DFT results

1. corundum-type In2O3 (R-3c), +0.75% biaxial strain in the (11-20) plane: DD-RSH-CAM+SOC computed band gap 3.70 eV [observed: unstrained In2O3 (corundum type, R-3c): band gap = 3.0 eV (approximate)]